Formula  Space group  Case  Theory  Remark  net magnetic moment μ [μB per atom]
HNiOCl(010) surface  R3m  6.5 Å film  GGA-PBEsol  -  0.50
CdCl2-type CoCl₂  R3̄m  -  r2SCAN+rVV10  -  1.00
Co₂Ti  Pnma  -  LDA  -  0.11
MnPt5  Cmmm  (010) surface, 11.7 Å film  GGA-PBEsol  -  0.73
AlFe₂  -  thin film exposing the (0001) face, about 10 Å thick ({111} on the underlying cubic axes), with Cr for the outermost Fe  GGA-PBEsol  -  1.55
CuPtFe  Imm2  -  HISS  -  1.20
AgNiPt₂(112̄0) surface  R3̄m  8.2 Å film  BEEF-vdW  -  0.37
NiAuBaF₆  C2  -  vdW-DF-cx  -  0.11
InBi₂SbTe₆  -  thin film exposing the (010) face, about 10 Å thick (on the ordered crystal's own axes), with V for the outermost Sb  HISS  -  0.18
MnPt2Ni9  P-3m1  (0001) surface, 6.2 Å film  GGA-PBEsol  -  0.87
VAgK₂Cl₆(101̄0) surface  P3̄m1  17.8 Å film  GGA-PBEsol  -  0.20
Sr2Fe2OSe2F2  I4/mmm  (100) surface, 8.0 Å film  HSE  doubtful: the run may have ended in a false, metastable or unconverged electronic or spin state  0.84
Al₈RuFe₃Ni₄La₄  I4̄2m  -  GGA-PBEsol  -  0.13
Sc3FeRu2Si3  Amm2  -  r²SCAN  -  0.06
RuFeIr3  -  (001) film, about 10 Å thick (on the ordered crystal's own axes), with Co for the outermost Ir  vdW-DF-C09  -  0.52
CoRu₄  -  thin film exposing the (0001) face, about 11 Å thick ({111} on the underlying cubic axes), with Fe for the outermost Ru  MS-B86bl  doubtful  1.54